First-principles data

Crystal; Case; Theory; Remark; Enthalpic barrier at 298 K from infinitely separated reactants along the doublet reaction path [kJ/mol]
gas-phase abstraction Rh(MeCp)(chd) + Br → Rh(cyclo[CH2CHCHCHCHCH])(MeCp) + HBr; chd: 1,3-cyclohexadiene; PBE0-D3(BJ)//ωB97X-D3(BJ); "the same calculation in ωB97M-V missed its lab check on activation energies; the saddle lies below the separated products"; -41.9